When the gas-phase abstraction Rh(EtCp)(chd) + CH3 → Rh(cyclo[CH2CHCHCHCHCH])(EtCp) + CH4 (chd: 1,3-cyclohexadiene) is calculated with ωB97X-D3(BJ), the bond length r(C–H) (reactant 1, reacting bond) is 1.11 angstrom, the Mayer bond order in reactant 1 of the C–H bond involved in the reaction is 0.94, the Hirshfeld charge of Rh in the first reactant is 0.33 e and the Hirshfeld atomic charge of the carbon at the reaction centre in the first reactant is -0.08 e.